First-principles data

Zr5AgSb3 (P63/mcm), Hf at the Zr position (Hf_Zr) (14-fold site), with 10% hafnium; MS2; average DOS within approximately ±0.4 eV of the Fermi level 0.625 states/eV per atom
cesium hexachlorogermanate (Fm-3m), (1 1 1) slab, 5.7 Å slab; LAK; electron affinity 3.80 eV
AlBN2, thin film exposing the (11-20) face, approximately 9 Å thick, {110} in cubic notation; HSE06@PBE; electron affinity 2.15 eV
aluminum nitride; r2SCAN; calculated maximum gap around the Fermi energy 4.880 eV; calculated gap between the highest occupied and lowest unoccupied levels 4.880 eV; vs lab value: band gap 5.9 eV
Bi2Sb4Se6Te3 (C2/m), two-dimensional structure, layer count 1; PET-OMat-S+D3(BJ) (machine-learned potential); cleavage energy 0.36 J/m²
TiTaAl4 (Amm2), Ga at the Al position (Ga_Al) (site 2 of 4), 1 out of 24; PBEsol; length of lattice vector a 3.964 angstrom; b 3.896 angstrom; c 12.16 angstrom; mean dopant–neighbour distance over the 12 closest atoms 2.796 angstrom; relative change in mean atomic volume -0.113 %
AuSb2GaTe5 (P3m1), neutral Ga vacancy, 36-atom cell; PBE; average DOS within approximately ±0.4 eV of the Fermi level 0.475 states/eV per atom
GeSiO4 (Cmmm), neutral O interstitial, under +2% of biaxial strain in the (001) plane ({001} on the underlying tetragonal axes), 24-atom cell, from the pure elements; rSCAN (remark: doubtful: it includes the strain energy of another functional's geometry); E_f 3.75 eV
NaScSi2O6 (C2/c), (0 0 1) slab, 10.3 Å slab; LDA; ionization potential (IP) 5.92 eV
Ca2BrCl3 (Pm); PBEsol; avg. distance from Br to its 3 NNs 2.865 angstrom; avg. distance from Cl to its 3 NNs 2.727 angstrom
TiSnSe4 (P-3m1), Br at the Se position (Br_Se) (next to 3 Ti), 1 out of 16; PBE+D3(BJ); length of lattice vector a 3.689 angstrom; c 11.97 angstrom; mean dopant–neighbour distance over the 3 closest atoms 2.720 angstrom; relative change in mean atomic volume 1.423 %
B2 MgLa (Pm-3m), (1 1 0) slab, 16.8 Å slab; PBE+D3(BJ) (remark: doubtful: it includes the strain energy of another functional's geometry); E_surf 1.02 J/m²